At the HSE06 level, Cd on Ga's site next to Cd on Ga's site in zinc-blende GaP (F-43m) (in its lowest form at each charge) (remark: not checked against measurements) shows a relaxation volume (charge -1, Fermi level at the valence band top) of 17.7 Å³, a relaxation volume (charge -1, Fermi level at the conduction band bottom) of 20.9 Å³, a slope of the formation energy with tensile biaxial strain in the (001) plane (charge -1, Fermi level at the valence band top, minimum over orientations) of -134 meV/%, a slope of the formation energy with tensile biaxial strain in the (001) plane (charge -1, Fermi level at the valence band top, maximum over orientations) of -64 meV/%, a slope of the formation energy with tensile strain under uniaxial stress along [110] (charge -1, Fermi level at the valence band top, minimum over orientations) of -75 meV/% and a slope of the formation energy with tensile strain under uniaxial stress along [110] (charge -1, Fermi level at the valence band top, maximum over orientations) of 13 meV/%.
According to PBEsol ΔSCF on r2SCAN geometries, the F-Si pair (F_O–Si_La) in hexagonal La2O3 (charge +2, on the O site with 6 La at 2.73 Å, atom: Si with 4 O at 1.65 to 1.68 Å, part of the defect) (remark: such values missed their lab check; the frozen core may make Si's shifts 10 to 20% too large) has a core-level Si 2p binding-energy shift (relative to Si on La's site at charge +1) of 0.09 eV.